First-principles data

Calculations on CsRb2Sb2Cl9 [P-3m1] with r2SCAN+rVV10 yield an electron effective mass for density of states calculations of 2.5 mₑ, a conduction-band effective DOS at 300 K of 9.9e+19 per cm³, an E$_{CB2}$ − E$_{CB1}$ of 0.00 eV, a hole effective mass of 0.80 mₑ, a valence-band density-of-states effective mass of 0.96 mₑ and a valence-band effective DOS at 300 K of 2.4e+19 per cm³.

With r2SCAN+rVV10, we obtain for GeBi2Po4 [R-3m] an electron effective mass for density of states calculations of 0.094 mₑ, a conduction-band effective DOS at 300 K of 7.2e+17 per cm³, an E$_{CB2}$ − E$_{CB1}$ of 0.38 eV, a hole effective mass of 0.11 mₑ, a valence-band density-of-states effective mass of 0.15 mₑ and a valence-band effective DOS at 300 K of 1.5e+18 per cm³.